DFT results

When Ti4SiC2 (No. 63) is calculated with r2SCAN, the volumetric mass density is 4.55 g/cm³, the signed distance to the hull of all other phases (positive above) is 47 meV per atom, the E_coh is 6.40 eV/atom and the density of states at the Fermi level is 0.43 per eV per atom. We ran r2SCAN on Y2AsBr2 (P-3m1) and found that its volumetric mass density is 4.71 g/cm³, its signed distance to the hull of all other phases (positive above) is -68 meV per atom, its E_coh is 4.73 eV/atom and its density of states at the Fermi level is 0.26 per eV per atom. We ran r2SCAN on Hf5N2 (No. 15) and found that its volumetric mass density is 13.29 g/cm³, its signed distance to the hull of all other phases (positive above) is 23 meV per atom, its E_coh is 7.14 eV/atom and its density of states at the Fermi level is 0.55 per eV per atom. We ran r2SCAN on Tl2GeS3 (P-1) and found that its volumetric mass density is 5.75 g/cm³, its signed distance to the hull of all other phases (positive above) is -5 meV per atom and its E_coh is 3.33 eV/atom. Experiment gives it a density of 5.83 g/cm³ (triclinic, directly measured density). We ran r2SCAN+rVV10 on Sr4GaSn3 (No. 25) and found that its volumetric mass density is 4.81 g/cm³, its signed distance to the hull of all other phases (positive above) is 15 meV per atom, its E_coh is 3.41 eV/atom and its density of states at the Fermi level is 0.27 per eV per atom. We ran r2SCAN on VNi5 (No. 12) and found that its volumetric mass density is 8.90 g/cm³, its signed distance to the hull of all other phases (positive above) is 21 meV per atom, its E_coh is 4.78 eV/atom and its density of states at the Fermi level is 0.94 per eV per atom. When Y2O2Se (P-3m1) is calculated with r2SCAN+rVV10, the volumetric mass density is 5.59 g/cm³, the signed distance to the hull of all other phases (positive above) is -96 meV per atom and the E_coh is 6.89 eV/atom. When HfGeTe3 (No. 62) is calculated with r2SCAN+rVV10, the volumetric mass density is 6.65 g/cm³, the signed distance to the hull of all other phases (positive above) is 40 meV per atom and the E_coh is 4.23 eV/atom. When ZrTe4 (No. 124) is calculated with r2SCAN, the volumetric mass density is 6.12 g/cm³, the signed distance to the hull of all other phases (positive above) is 24 meV per atom, the E_coh is 3.61 eV/atom and the density of states at the Fermi level is 0.19 per eV per atom. We ran r2SCAN on Mn3Ni5 (No. 65) and found that its volumetric mass density is 8.28 g/cm³, its signed distance to the hull of all other phases (positive above) is 29 meV per atom, its E_coh is 4.34 eV/atom and its density of states at the Fermi level is 0.62 per eV per atom. We ran r2SCAN on ZrIrSi (No. 62) and found that its volumetric mass density is 10.75 g/cm³, its signed distance to the hull of all other phases (positive above) is -117 meV per atom, its E_coh is 7.03 eV/atom and its density of states at the Fermi level is 0.57 per eV per atom. We ran r2SCAN+U on CuNiMnO4 (No. 95) and found that its volumetric mass density is 5.67 g/cm³ and its signed distance to the hull of all other phases (positive above) is 42 meV per atom.